amorphous Ga-Zn oxide (Ga:Zn = 2:1), Ga atom (bonded to 4 O; 3.51 Å from the defect) at an O vacancy (charge +2; the missing O was bonded to 2 Ga and 1 Zn; nearest metals Zn at 1.9 Å, Ga at 1.9 Å, Ga at 3.0 Å, Zn at 3.3 Å and Ga at 3.5 Å) | r2SCAN (remark: not checked against measurements; a learned potential made the glass; without the cell's charged background, about 0.2 eV higher per unit of positive charge; with the core hole its sign may differ) | Ga 1s binding energy shift in the initial-state approximation, relative to the Ga mean in the pristine film 0.29 eV | initial-state chemical shift of the Ga 1s XPS binding energy from the same atom's defect-free value 0.48 eV
amorphous oxide of In and Ga in the atomic ratio 1:5, Ga atom (bonded to 4 O; 1.75 Å from the defect) at an O vacancy (charge +2; the missing O was bonded to 1 In and 2 Ga; nearest metals Ga at 1.7 Å, Ga at 2.3 Å, In at 2.5 Å, Ga at 3.0 Å and Ga at 3.2 Å) | r2SCAN (remark: not checked against measurements; a learned potential made the glass; without the cell's charged background, about 0.2 eV higher per unit of positive charge; with the core hole its sign may differ) | Ga 1s binding energy shift in the initial-state approximation, relative to the Ga mean in the pristine film 0.09 eV | initial-state chemical shift of the Ga 1s XPS binding energy from the same atom's defect-free value 0.21 eV
amorphous In-Ga-Zn oxide (In:Ga:Zn = 1:4:1), Ga atom (bonded to 4 O; 2.63 Å from the defect) at interstitial H (charge +1; as a hydroxyl; nearest metals Ga at 2.3 Å, Ga at 2.6 Å, In at 2.7 Å, Zn at 3.0 Å and Ga at 3.2 Å) | r2SCAN (remark: not checked against measurements; a learned potential made the glass; without the cell's charged background, about 0.2 eV higher per unit of positive charge; with the core hole its sign may differ) | Ga 1s binding energy shift in the initial-state approximation, relative to the Ga mean in the pristine film 0.45 eV | initial-state chemical shift of the Ga 1s XPS binding energy from the same atom's defect-free value 0.27 eV
amorphous In-Ga-Zn oxide (In:Ga:Zn = 3:2:1), Ga atom (bonded to 4 O; 3.80 Å from the defect) at an O vacancy (charge 0; the missing O was bonded to 3 In; nearest metals In at 1.7 Å, In at 2.0 Å, In at 2.3 Å, Ga at 3.0 Å and Ga at 3.5 Å) | r2SCAN (remark: not checked against measurements; a learned potential made the glass; with the core hole its sign may differ) | Ga 1s binding energy shift in the initial-state approximation, relative to the Ga mean in the pristine film -0.23 eV | initial-state chemical shift of the Ga 1s XPS binding energy from the same atom's defect-free value -0.05 eV
amorphous Ga2O3, Ga atom (bonded to 4 O; 3.51 Å from the defect) at interstitial H (charge +1; as a hydroxyl; nearest metals Ga at 2.4 Å, Ga at 2.5 Å, Ga at 3.0 Å, Ga at 3.1 Å and Ga at 3.2 Å) | r2SCAN (remark: not checked against measurements; a learned potential made the glass; without the cell's charged background, about 0.2 eV higher per unit of positive charge; with the core hole its sign may differ) | Ga 1s binding energy shift in the initial-state approximation, relative to the Ga mean in the pristine film -0.01 eV | initial-state chemical shift of the Ga 1s XPS binding energy from the same atom's defect-free value 0.13 eV
amorphous Ga-Zn oxide (Ga:Zn = 5:1), Ga atom (bonded to 5 O; 3.87 Å from the defect) at an O vacancy holding two H (charge +2; as one H on metal and a hydroxyl; the missing O was bonded to 3 Ga; nearest metals Ga at 1.8 Å, Ga at 2.0 Å, Ga at 2.2 Å, Ga at 3.1 Å and Zn at 3.6 Å) | r2SCAN (remark: not checked against measurements; a learned potential made the glass; without the cell's charged background, about 0.2 eV higher per unit of positive charge; with the core hole its sign may differ) | Ga 1s binding energy shift in the initial-state approximation, relative to the Ga mean in the pristine film 0.09 eV | initial-state chemical shift of the Ga 1s XPS binding energy from the same atom's defect-free value -0.07 eV